oxygen-vacancy–chlorine complex near the interface of an amorphous HfO₂ film on amorphous SiO₂, in the amorphous HfO₂, 0.3 Å away from interface 1 by TASK (remark: one site in one model; the same calculation in HSE06 missed its lab check) → ε(+1/-1) − E_VBM, a-HfO₂ 3.43 eV
V_O near the a-HfO₂/a-Al₂O₃ interface, in the amorphous Al₂O₃, 1.9 Å away from interface 1 by HSE06 (remark: one site in one model; a metastable level; a lower structure may be missing; this method missed its lab check) → ε(+2/+1) − E_VBM, a-HfO₂ 4.32 eV
interstitial-type H defect near the boundary of non-crystalline La₂O₃ on non-crystalline HfO₂, distance to interface 2 = 5.3 Å, in a-La₂O₃, local coordination 1 La + 1 O at q = +1, 3 La at q = -1 by HSE06 (remark: one site in one model; a metastable level; includes a wider rearrangement of the stack; the H stays a proton, with its electrons on the stack's own atoms; this method missed its lab check) → ε(0/-1) − E_VBM, a-HfO₂ 2.64 eV, separation between the amorphous HfO₂ conduction-band edge and the 0/-1 trap level, E_C − E_t 2.92 eV
interstitial hydrogen near the interface of a HfO₂ layer on In-terminated InAs(001), 6.2 Å into the InAs from interface 1, the upper cation-terminated (001) face of InAs against HfO2, bonded to 1 As at charge +1, bonded to 1 In at charge -1 by HSE06 (remark: one site in one model; one charge is only metastable; its depth differs with its charge; this method missed its lab check) → ε(0/-1) − E_VBM, a-HfO₂ 3.11 eV, separation between the amorphous HfO₂ conduction-band edge and the 0/-1 trap level, E_C − E_t 2.45 eV